According to BEEF-vdW, the (110) surface plane of SnSi3C2Ge2 in No. 42 (slab thickness = 12.3 Å) has an ionization energy of 4.9 eV.

According to PBEsol+DMFT, Mn3P in I-4 has a maximum PM-phase persistent d-shell moment of 0.736 Bohr magnetons, a maximum equal-time d-shell moment of 2.157 Bohr magnetons and a mass enhancement factor of 1.802.

According to rVV10, a two-dimensional crystal of WMoSeTe3 in No. 31 (thickness of 2 layers) has a theoretical energy gap of 0.8 eV.

According to PBEsol+DMFT, Rh substituting for Mg in zinc-blende MgSe in F-43m (12.5% Rh) has a maximum PM-phase persistent d-shell moment of 2.380 Bohr magnetons and a maximum equal-time d-shell moment of 2.479 Bohr magnetons.

According to HISS, the (10-10) surface of Pt5Ni in P-62m (12.2 Å film) (remark: doubtful) has an electron work function of 5.0 eV.

According to GGA-PBEsol, the (010) surface plane of Y2BiSbO8 in No. 65 (slab thickness = 10.8 Å) has a γ_surf of 0.7 J m⁻².

According to DFT-LDA, K2S3 in No. 36 has a theoretical lowest direct bandgap of 1.294 eV.

At the DFT-LDA level, a neutral vacancy on the Ag sublattice (site 2 of 7) in Ag14GaSn in No. 38 (simulation box of 32 atoms) shows a density of states within about 0.4 eV of the Fermi energy of 0.303 states/eV per atom.

According to HSE, the (100) surface plane of SrCaHgP2 in No. 36 (slab thickness = 8.5 Å) has an ionization energy of 4.2 eV.

According to HSE, Cu substituting for Sn in Cd2SnO4 in Pbam (1 in 4) has a theoretical largest eigenvalue gap in the neighborhood of the Fermi level of 1.423 eV, a theoretical electronic gap between occupied and empty levels of 1.423 eV, a M_tot per cell of 1 Bohr magnetons and a maximum site-projected spin moment of 0.498 Bohr magnetons.

According to r2SCAN+SOC, a substitutional Si impurity at the Ga site in MgZrGa2 in No. 123 (1 out of 16) has a substitution energy E_sub of 0.5 eV.

At the DFT-LDA level, the (10-10) surface plane of Rh3Sn in No. 194 (slab thickness = 14.5 Å) (remark: doubtful) shows a density of states within about 0.2 eV of the Fermi energy of 0.882 states/eV per atom.

At the EAM (force field) level, Ti2PtAgAl2 in No. 187 shows a bulk modulus B of 97 GPa.

At the HSE03 level, the (101) surface plane of HfTaC2 in No. 129 (slab thickness = 9.0 Å) shows a theoretical energy gap of 0.0 eV.

At the HSE level, a (001) surface slab of AgBS2 (around 9 Å in thickness, indices relative to the ordered structure's axes, outermost S exchanged for O) shows an ionization energy of 6.9 eV.

According to HSE, the (001) surface plane of Ge2Si3 in No. 15 (film thickness: 9.3 Å, termination: H) has a centre-to-centre vertical distance between the film's highest and lowest atoms other than hydrogen of 8.750 angstrom and a minimum interatomic distance excluding H atoms of 2.333 angstrom.

According to HISS, the (010) surface plane of Cu2GeS2Se in No. 44 (slab thickness = 5.6 Å) has a theoretical energy gap of 1.4 eV.

According to GGA-PBEsol, the (100) surface plane of CeCuOTe in No. 129 (slab thickness = 4.0 Å) (remark: doubtful) has a density of states within about 0.2 eV of the Fermi energy of 2.030 states/eV per atom.

According to r²SCAN, Sr3InO in No. 194 has a cell volume per atom of 29 A^3/atom.

According to r²SCAN, the (001) surface plane of RhCo in No. 12 (slab thickness = 8.6 Å) has a net magnetization of 1.6 μ_B/atom.

At the r²SCAN level, the (10-10) surface of CsMnBr3 in P63/mmc (19.6 Å film) (remark: not the ground state) shows an E_vac − E_CBM of 2.7 eV.

At the HSE06+D3 level, a sheet of Pt2S3Se in C2/m (1 layer) shows an E_vac − E_CBM of 4.3 eV.

According to HISS, the (100) surface plane of SrAuZn3 in No. 107 (slab thickness = 8.5 Å) (remark: doubtful: it includes the strain energy of another functional's geometry) has a γ_surf of 0.8 J m⁻².

According to vdW-DF2, neutral vanadium on the Li site in Li2BaMnV2O8 in No. 147 (42-atom supercell, elemental reference states) (remark: doubtful: it includes the strain energy of another functional's geometry) has an E_f of 2.7 eV.

According to GGA-PBEsol, a substitutional Pd impurity at the Pt site in Mg5Rh4Pt in No. 123 (1 out of 4) has a density of states within about 0.4 eV of the Fermi energy of 0.617 states/eV per atom.

According to SCAN+rVV10, the (110) surface plane of Sr2Rh in No. 225 (slab thickness = 10.2 Å) (remark: doubtful: it includes the strain energy of another functional's geometry) has a γ_surf of 0.7 J m⁻².

According to GGA-PBEsol, the (010) surface plane of MgCd4SeTe4 in No. 8 (slab thickness = 4.5 Å) has a theoretical lowest direct bandgap of 2.114 eV.

According to HSE, a neutral Ag vacancy (next to 6 Ag and 8 Sc) in Sc6Ag5Cu in Immm (24-atom cell, from the pure elements) (remark: doubtful: it includes the strain energy of another functional's geometry) has an E_f of 1.4 eV.

At the r²SCAN level, the (101) surface plane of FeCo3Ga2 in No. 123 (slab thickness = 8.1 Å) (remark: doubtful) shows a net magnetization of 1.2 μ_B/atom.

At the PET-OMAD-S (machine-learned potential) level, BaAu2GaAl in I-4m2 shows a Hill-averaged shear modulus GH of 20.36 GPa, an isotropic Young's modulus in the Voigt–Reuss–Hill (VRH) scheme of 55.50 GPa, a second-order elastic constant C11 of 109.2 GPa, a second-order elastic constant C12 of 54.44 GPa, a second-order elastic constant C13 of 45.78 GPa and a second-order elastic constant C33 of 98.85 GPa.

At the r²SCAN level, the (11-20) surface of SrGa5 in P6/mmm (4.6 Å film) shows an average nearest-neighbor distance of 2.773 angstrom, a film thickness (nucleus to nucleus) of 2.410 angstrom and a min. internuclear distance of 2.588 angstrom.

According to HSE, Nb7AlB6 in P-1 (far pair) has a density of states within about 0.4 eV of the Fermi energy of 0.209 states/eV per atom.